DFT results

With r2SCAN with HSE06 band edges, we obtain for Cl on S's site in Mg3SeS2 (Immm) (in the growth that favours it most) (remark: further charges may be stable) a formation energy with the Fermi level at midgap of -0.47 eV.

With DFT (r2SCAN), we obtain for AgInS2 (Pna21) a formation energy from the elements of -0.6 eV atom⁻¹.

Calculations on a configurationally random alloy of Cu₂Hg₀.₂₅Mn₀.₇₅GeS₄ (Pmn2₁, No. 31) with DFT (r2SCAN) yield an average sphere-integrated spin moment magnitude per Mn atom of 4.16 μB.

With r2SCAN+rVV10 with HSE06 band edges, we obtain for a selenium-on-tellurium antisite defect in Ag₂CdGeSe₃Te (Cm, No. 8) (in the growth that favours it most) a formation energy in the 0 charge state with the Fermi level at the valence band maximum of -0.08 eV and a formation energy in the -1 charge state with the Fermi level at the valence band maximum of 1.37 eV.

With hybrid DFT (HSE06), we obtain for a vacant oxygen site in BiTa₃O₉ (bismuth tantalum oxide) (P2₁/m, No. 11) (site 2e at 0.09 0.25 0.98) (remark: further charges may be stable; By its imaginary polar vibration the perfect crystal would distort at 0 K, and these numbers are for the undistorted form) an ε(2+/+) − Ev of 4.25 eV and an Ec − ε(2+/+) of 0.00 eV.

With DFT (r2SCAN), we obtain for the (001) surface of Ca3SnS4 (P4/mmm) (ending in half a plane of SnS over CaS) an outward relaxation of surface Sn atoms relative to the slab center of -0.16 Å and an outward relaxation of surface S atoms relative to the slab center of -0.09 Å.

Calculations on the (001) C₁₄H₁₄Cl₂N₄Pb surface (P2/c, No. 13) (outermost layer H, subsurface C, NH, C (out of CCl), 2 H, CH, C, H, C, H, CN, C, C, CN, H, C, H, C, CH, 2 H, CCl, NH, C, H, Pb, H, C, NH, CCl and 2 H, from the bulk band edges) with hybrid DFT (HSE06) yield a VBM depth below vacuum of 6.4 eV.

Calculations on a vacant strontium site in AgLaSSe₂Sr (Cmcm, No. 63) with r2SCAN+rVV10 with HSE06 band edges yield an ε(-/2-) − Ev of 0.65 eV and an Ec − ε(-/2-) of 1.66 eV.

Calculations on O vacancy in SrCu2O2 (I41/amd) with r2SCAN with HSE06 band edges (remark: further charges may be stable) yield a ZPL energy for electron capture by the +1 charge state of 2.23 eV, a Franck–Condon relaxation energy on electron trapping by the +1 charge state of 0.45 eV, a ⟨ħω⟩ (e⁻ capture, initial q = +1) of 28 meV, a classical NMP barrier (e⁻ capture, initial charge state +1) of 1.75 eV, a luminescence band maximum for radiative capture of an electron by the defect with charge +1 of 1.78 eV and a spectral width of the emission at T = 300 K (e⁻ capture, initial q = +1) of 0.38 eV.

Calculations on a lithium-for-beryllium substitution in As₃Be₂Ge₂P (C2, No. 5) with DD-RSH-CAM yield an ε(0/-) − Ev of 0.04 eV and an Ec − ε(0/-) of 1.30 eV.

With r2SCAN+rVV10 with HSE06 band edges, we obtain for a carbon-for-oxygen substitution in O₉Se₂V₂ (P2₁/c, No. 14) (site 4e at 0.06 0.54 0.84) (remark: further charges may be stable) a zero-phonon line (ZPL) for hole capture at q = +1 of 2.20 eV, a lattice reorganization energy λ (h⁺ capture, initial q = +1) of 0.66 eV, a mean phonon energy of the q → q + 1 hole-capture transition with q = +1 of 84 meV, a lower limit of the Huang-Rhys parameter for hole capture at q = +1 of 7.9, a classical barrier ΔEb for non-radiative hole capture in the +1 charge state of 0.89 eV and a peak photon energy emitted if hole capture by the +1 charge state is radiative of 1.54 eV.

With DFT (r2SCAN), we obtain for Cu/Mg site exchange in Cu₂MgSe₄Si (Pmn2₁, No. 31) (charge: 0) an antisite pair formation energy (nearby sites) of 0.27 eV.

With r2SCAN with HSE06 band edges, we obtain for a chlorine-for-oxygen substitution in BaMo₄O₁₆P₂ (I-42m, No. 121) (site 8i at 0.14 0.14 0.22) (remark: further charges may be stable) a ZPL energy for electron capture by the +1 charge state of 2.02 eV, a Franck–Condon relaxation energy on electron trapping by the +1 charge state of 0.68 eV, a ⟨ħω⟩ (e⁻ capture, initial q = +1) of 81 meV, a lower limit of the Huang-Rhys parameter for electron capture at q = +1 of 8.5, a classical NMP barrier (e⁻ capture, initial charge state +1) of 0.66 eV and a luminescence band maximum for radiative capture of an electron by the defect with charge +1 of 1.34 eV.

With hybrid DFT (HSE06), we obtain for a vacant tellurium site in BiSb₃Te₆ (R-3m, No. 166) (site 18h at 0.16 0.84 0.12) (remark: further charges may be stable) an ε(2+/2-) − Ev of 0.22 eV and an Ec − ε(2+/2-) of 0.30 eV.

Calculations on a vacant fluorine site in YInF₆ (yttrium indium fluoride) (Fm-3m, No. 225) (in the growth that favours it most) with r2SCAN with HSE06 band edges yield a formation energy in the +1 charge state with the Fermi level at the valence band maximum of -3.88 eV, a formation energy in the 0 charge state with the Fermi level at the valence band maximum of 2.00 eV and a formation energy in the -1 charge state with the Fermi level at the valence band maximum of 8.30 eV.

With DD-RSH-CAM, we obtain for a vacant tellurium site in AgZn₂InTe₄ (silver zinc indium telluride) (I-42m, No. 121) an ε(2+/0) − Ev of 0.44 eV, an Ec − ε(2+/0) of 1.45 eV, an ε(0/2-) − Ev of 1.63 eV and an Ec − ε(0/2-) of 0.26 eV.